Computed values

Q: What does LAK on r²SCAN geometries give for an O atom (bonded to 2 Ga and 1 Zn; 3.29 Å from the defect) at an O vacancy (charge 0; the missing O was bonded to 2 Ga and 1 Zn; nearest metals Ga at 2.3 Å, Zn at 2.7 Å, Ga at 3.1 Å, Ga at 3.2 Å and Zn at 3.5 Å) in InGaZnO4 in the amorphous state (remark: such values missed their lab check; a learned potential made the glass; includes a lasting rearrangement of the glass)?
A: The ¹⁷O quadrupolar coupling constant C_Q is 5.43 MHz.